DFT results

hexagonal close-packed titanium (11$\bar{2}$0) surface, film 8.8 angstroms in thickness | PET-OMat-S (machine-learned potential) | surface energy 1.82 J/m²; vs experiment: Ti (P63/mmc): mean surface energy = 1.7 J/m²
trigonal Sn$_{2}$PbSeTe$_{2}$ (11$\bar{2}$0) surface [#156], film 4.4 angstroms in thickness | PET-OMat-S (machine-learned potential) | surface energy 0.15 J/m²
Cu3Au-type PtCu$_{3}$ (111) surface, film 8.6 angstroms in thickness | PET-OMAD-S (machine-learned potential) | surface energy 1.63 J/m²
trigonal NiCuIn (11$\bar{2}$0) surface [#156], film 6.5 angstroms in thickness | LDA (remark: doubtful: it includes the strain energy of another functional's geometry) | surface energy 1.44 J/m²
tetragonal Co$_{2}$NiAl (100) surface [#139], film 5.3 angstroms in thickness | PBEsol | surface energy 2.58 J/m²
rhombohedral Pb$_{4}$SnSe$_{3}$Te$_{2}$ (11$\bar{2}$0) surface [#160], film 6.7 angstroms in thickness | r2SCAN+rVV10 (remark: doubtful: it includes the strain energy of another functional's geometry) | surface energy 0.53 J/m²
monoclinic Nb$_{2}$Mo$_{3}$ (100) surface [#12], film 19.6 angstroms in thickness | PBE | surface energy 2.86 J/m²
rhombohedral antimony (11$\bar{2}$0) surface [#166], film 8.8 angstroms in thickness | PBE | surface energy 0.32 J/m²
CoCu [R-3m], (11-20) surface, 7.4 Å film | AM05 (remark: doubtful: it includes the strain energy of another functional's geometry) | surface energy 2.66 J/m²
monoclinic MgCdZnO$_{3}$ (010) surface [#8], film 8.3 angstroms in thickness | MACE-MPA-0 (machine-learned potential) | surface energy 0.93 J/m²
β-silicon nitride (0001) surface, film 5.8 angstroms in thickness | PW91 (remark: doubtful: it includes the strain energy of another functional's geometry) | surface energy 2.63 J/m²; vs experiment: Si3N4 (phase not stated): mean surface energy = 1.8 J/m² (clean powder)
CsCl-type iron monoaluminide (110) surface, film 6.1 angstroms in thickness | MEAM (force field) | surface energy 1.66 J/m²
monoclinic Ge$_{5}$STe$_{4}$ (010) surface [#8], film 8.1 angstroms in thickness | PBE (remark: doubtful: it includes the strain energy of another functional's geometry) | surface energy 0.15 J/m²
LiFeO2 [I41/amd], (001) surface, 6.1 Å film | PBEsol | surface energy 0.67 J/m²
Sc2BiO4Br [P4/mmm], (101) surface, 10.8 Å film | r2SCAN (remark: doubtful: it includes the strain energy of another functional's geometry) | surface energy 0.53 J/m²
monoclinic In$_{2}$Ga$_{3}$As$_{5}$ (010) surface [#8], film 8.2 angstroms in thickness | PBEsol | surface energy 0.59 J/m²
orthorhombic Na$_{2}$LiTe$_{3}$ (100) surface [#63], film 21.1 angstroms in thickness | PBEsol | surface energy 0.30 J/m²
trigonal GaAlAs$_{2}$ (11$\bar{2}$0) surface [#156], film 10.0 angstroms in thickness | PET-OMat-S+D3(BJ) (machine-learned potential) | surface energy 0.82 J/m²
Ru2Rh [C2/c], (001) surface, 10.6 Å film | LDA (VWN) (remark: doubtful: it includes the strain energy of another functional's geometry) | surface energy 3.06 J/m²
zinc-blende gallium nitride (110) surface [#216], film 9.5 angstroms in thickness | PBEsol | surface energy 1.94 J/m²
Fe3Co2Ni [Cmmm], (100) surface, 3.8 Å film | PBE (remark: doubtful: it includes the strain energy of another functional's geometry) | surface energy 2.55 J/m²
monoclinic NiAl$_{5}$ (001) surface [#10], film 12.9 angstroms in thickness | PBEsol (remark: doubtful: the cells may differ in a second way, such as a distortion that only some of them made, so their differences needn't come from the stated change) | surface energy 0.94 J/m²
Al2BAs3 [P3m1], (11-20) surface, 7.7 Å film | PBE | surface energy 0.52 J/m²
trigonal Sn$_{2}$GeSeTe$_{2}$ (11$\bar{2}$0) surface [#156], film 8.5 angstroms in thickness | PET-OMAD-S (machine-learned potential) | surface energy 0.28 J/m²
h-magnesium oxide (0001) surface, film 6.3 angstroms in thickness | MACE-MPA-0 (machine-learned potential) | surface energy 0.79 J/m²; vs experiment: MgO (Fm-3m): mean surface energy = 1.15 J/m² (surface enthalpy, heat of solution)
HfSnO4 [Cmmm], (100) surface, 10.1 Å film | LDA | surface energy 1.32 J/m²
LiInAsCl [R3m], (11-20) surface, 6.3 Å film | SCAN (remark: doubtful: it includes the strain energy of another functional's geometry) | surface energy 0.47 J/m²
hexagonal RhCu (11$\bar{2}$0) surface [#187], film 8.0 angstroms in thickness | SevenNet-0 (machine-learned potential) | surface energy 1.82 J/m²
tetragonal barium peroxide (001) surface [#139], film 16.9 angstroms in thickness | PBEsol | surface energy 0.29 J/m²
hexagonal hafnium nitride (HfN) [#194], (11$\bar{2}$0) facet, film 9.4 angstroms in thickness | SevenNet-l3i5 (machine-learned potential) | surface energy 1.96 J/m²
rhombohedral AlBN$_{2}$ (11$\bar{2}$0) surface [#160], film 4.3 angstroms in thickness | PBEsol (remark: doubtful: it includes the strain energy of another functional's geometry) | surface energy 1.81 J/m²
orthorhombic PtSi [Pnma], (010) surface, 3.6 Å film | PW91 (remark: doubtful: it includes the strain energy of another functional's geometry) | surface energy 1.09 J/m²